Task: estimate the r2SCAN on HSE06 geometries result for the Hf_Al-Hf_Al complex in α-alumina (No. 167) (charge 0, spin 1, about Ci symmetry, nucleus: O with 2 Al at 1.77 to 1.86 Å and 2 Hf at 2.07 to 2.11 Å, 2.07 Å from the atom with the most spin, mean of 2 alike) (remark: the ground state is unsure; in a test radical the isotropic part was over 25% off the all-electron value).
Answer: isotropic ¹⁷O HFCC -2.69 MHz and ¹⁷O anisotropic hfi parameter (A∥ − a)/2 2.31 MHz

Q: What does PBEsol on HSE06 geometries give for the O_i-Sn_Hf complex in m-hafnium oxide (charge +1, spin 1/2, about C1 symmetry, nucleus: O with 1 Sn at 2.03 Å, 2 Hf at 2.08 to 2.13 Å and 1 O at 2.32 Å, 2.32 Å from the atom with the most spin)?
A: The isotropic ¹⁷O HFCC is -10.2 MHz, the ¹⁷O anisotropic hfi parameter (A∥ − a)/2 is -14.3 MHz, the ¹⁷O quadrupole coupling constant is -3.81 MHz and the ∫(ρ↑ − ρ↓) dV over the atom's Voronoi cell is 0.088 electrons.

Task: estimate the HSE result for the Vac_O-Ti_Zr complex in monoclinic zirconia (No. 14) (charge 0, spin 1, on the O site with 3 Zr at a mean 2.09 Å, about C1 symmetry, nucleus: O with 3 Zr at 2.06 to 2.12 Å, 3.67 Å from the atom with the most spin).
Answer: isotropic ¹⁷O HFCC -3.10 MHz, ¹⁷O anisotropic hfi parameter (A∥ − a)/2 -1.22 MHz, ¹⁷O quadrupole coupling constant 0.73 MHz, EFG asymmetry parameter η 0.63, ∫(ρ↑ − ρ↓) dV over the atom's Voronoi cell 0.033 electrons and PAW-sphere s spin population of the atom 0.001 electrons

Task: estimate the DD-PBE0 on HSE06 geometries result for Sr_Ga in beta-gallium oxide (charge +2, spin 3/2, on the Ga site with 6 O at a mean 2.00 Å, about Cs symmetry, nucleus: O with 2 Ga at 1.88 to 2.04 Å and 1 Sr at 2.39 Å, with the most spin, mean of 2 alike) (remark: a lower, rearranged state exists; a state with opposed spins is lower; the ground state is unsure).
Answer: isotropic ¹⁷O HFCC -31.7 MHz, ¹⁷O anisotropic hfi parameter (A∥ − a)/2 -30.6 MHz, ¹⁷O quadrupole coupling constant -9.25 MHz and ∫(ρ↑ − ρ↓) dV over the atom's Voronoi cell 0.593 electrons

Q: What does HSE give for the La_Hf-F_O complex in ordered Hf0.5Zr0.5O2 (No. 7) (polar orthorhombic phase, Hf and Zr in alternate (001) planes, charge +1, spin 1/2, on the O site with 1 Hf and 2 Zr at a mean 2.11 Å, about C1 symmetry, nucleus: O with 1 O at 2.07 Å, 2 Hf at 2.20 to 2.25 Å and 2 Zr at 2.21 to 2.35 Å, 2.07 Å from the atom with the most spin) (remark: a lower, rearranged state exists)?
A: The isotropic ¹⁷O HFCC is -72.5 MHz, the ¹⁷O anisotropic hfi parameter (A∥ − a)/2 is -66.9 MHz, the ¹⁷O quadrupole coupling constant is -6.44 MHz, the EFG asymmetry parameter η is 0.27, the ∫(ρ↑ − ρ↓) dV over the atom's Voronoi cell is 0.408 electrons and the PAW-sphere s spin population of the atom is 0.012 electrons.